First-principles data

Formula; Space group; System; Theory; a-axis length [Å]; Cell parameter along the c axis [Å]; D_calc [g/cc]; Nearest-neighbor distance averaged over all atoms [Å]; Shortest center-to-vertex distance in the S coordination polyhedron [Å]; Largest S–ligand distance in the first coordination shell [Å]
In₂CS; P3m1; -1% biaxial strain in the (0001) plane; DFT (PBEsol); 3.752; 6.653; 5.603; 2.261; 2.538; 2.748